With r2SCAN, we obtain for Cu$_3$Pt$_4$W in I4/mmm, tetragonal a formation energy of -0.2 eV/atom.